Calculated properties

| Compound | Symmetry | System | Theory | Remark | Result |
|---|---|---|---|---|---|
| carbon | Fd-3m | H interstitial defect paired with Mg on a lattice site, charge 0, Cs symmetry, atom: the defect's Mg, with 1 H and 10 C as neighbours | DFT (r2SCAN) | may depend on the cell's size and k-points | on-site force constant along the stiffest axis (all other atoms fixed) 42.5 eV/Å²; on-site force constant along the intermediate principal axis (all other atoms fixed) 42.1 eV/Å²; on-site force constant along the softest direction (all other atoms fixed) 14.4 eV/Å² |
| reaction Mo((CH3)3CN)2(N(CH3)2)2* → Mo(CH3C(CH2)(CH3)N)((CH3)3CN)(N(CH3)2)2* + H* on Si-terminated tetragonal MoSi2(112) precovered with 4.8 CH3 per nm² | - | 1.65 nm² cell | harmonic transition-state theory on RPBE//rev-vdW-DF2 | the surface itself rearranges; the layer rearranges into a higher form than its reference, and a lower one may exist; may be too fast, as any rise to the separated fragments isn't counted | log10 of the reactive sticking coefficient at 300 °C, neglecting site blocking by the layer -72.2 |